intermetallic Rh3Cu7 [C2/m, monoclinic]
functional: DFT (r2SCAN)
electronic DOS in a window of about ±0.2 eV centered on the Fermi energy: 0.881 states/eV per atom

ordered Cs2SnBr1.5Cl0.5I2 [C2/m, monoclinic]
functional: DFT-PBEsol
cell volume per atom: 43.9 Å³ per atom

CaZnPH [R-3m]
functional: DFT-PBEsol
m_h* (harmonic average over directions): 0.264 m0
Hill shear modulus: 50.28 GPa
VRH Young's modulus: 120.3 GPa
second-order elastic constant C11: 148.2 GPa
second-order elastic constant C12: 39.08 GPa

Ga2SiS [I-42d, tetragonal]
functional: DFT (r2SCAN)
length of lattice vector a: 5.535 angstrom
c: 11.24 angstrom

(101) intermetallic Zr4NiGa surface [P4/mcc, tetragonal], 8.2 Å thin film
functional: PET-OMat-S (machine-learned potential)
surface energy: 1.56 J/m^2

intermetallic Mo4Cr3 [Cmmm, orthorhombic], Pb replacing Mo (PbMo) (14-fold site), 1/16 substitution
functional: PET-OMat-S (machine-learned potential)
substitution energy E_sub: 2.32 eV

GaAl2In3P3Sb3 [Pmm2]
functional: DFT (r2SCAN)
ΔH_f: -0.33 eV atom⁻¹

KRuO4 [I41/a]
functional: hybrid DFT (HSE06)
remark: doubtful: it includes the strain energy of another functional's geometry
ΔH_f: -1.01 eV atom⁻¹

ordered TiW0.5Mo0.5S4 [Imm2, orthorhombic], neutral interstitial H atom (H_i), 24 atoms/cell
functional: optPBE-vdW
remark: doubtful: the average over energy may be far from the value at the Fermi level itself, and can even change the other way
electronic DOS in a window of about ±0.4 eV centered on the Fermi energy: 0.282 states/eV per atom

yttrium rhodium gallium germanide Y2Rh3GaGe4 [P-4m2, tetragonal], Pb replacing Ga (PbGa), 1/4 substitution
functional: DFT (r2SCAN)
substitution energy E_sub: 1.45 eV

orthorhombic-II HfO2, Li replacing Hf (LiHf), 1/8 substitution
functional: DFT-PBEsol
total magnetic moment per cell: 2.983 Bohr magnetons
highest spin moment of any atom: 0.469 Bohr magnetons

WPt6Ni [P4/mmm], neutral Pt vacancy (next to 8 Pt and 4 W), 32-atom cell
functional: DFT-PBEsol
electronic DOS in a window of about ±0.4 eV centered on the Fermi energy: 1.087 states/eV per atom
degree of spin polarisation around E_F: -8.01 %
highest spin moment of any atom: 0.235 Bohr magnetons

Na2TlPS4 [I-42m], neutral Na vacancy, 32-atom cell
functional: DFT (r2SCAN)
average outward displacement of the defect's nearest neighbors: -0.040 angstrom
largest host-atom relaxation distance: 1.824 angstrom

Ba3Sr2Pt, (100) film, about 9 Å thick (on the ordered crystal's own axes), with Ca for the outermost Ba
functional: DFT-PBEsol
E_vac − E_F: 2.84 eV

intermetallic Ag3Pt2Cu3 [C2/m, monoclinic]
functional: DFT-PBEsol
cell volume per atom: 14.4 Å³ per atom

HfMn3Pt12 [P4/mmm], neutral Pt vacancy (site 3 of 5), 32-atom cell
functional: DFT-PBEsol
electronic DOS in a window of about ±0.4 eV centered on the Fermi energy: 0.744 states/eV per atom
degree of spin polarisation around E_F: 30.93 %
total magnetic moment per cell: 24.72 Bohr magnetons
highest spin moment of any atom: 3.854 Bohr magnetons